Q: What does r2SCAN+rVV10//rev-vdW-DF2 give for the CN adlayer on the Si-terminated NbSi2(10-12) surface (supercell area of 1.53 nm²) (remark: not checked against measurements)?
A: The average formation energy per adsorbate at a coverage of 0.7 nm⁻², relative to gas-phase CH4, NH3 and H2 is 2.22 eV, the average formation energy per adsorbate at a coverage of 2.6 nm⁻², relative to gas-phase CH4, NH3 and H2 is 2.21 eV, the average formation energy per adsorbate at a coverage of 3.9 nm⁻², relative to gas-phase CH4, NH3 and H2 is 2.24 eV, the average formation energy per adsorbate at a coverage of 5.2 nm⁻², relative to gas-phase CH4, NH3 and H2 is 2.35 eV and the average formation energy per adsorbate at a coverage of 6.5 nm⁻², relative to gas-phase CH4, NH3 and H2 is 2.48 eV.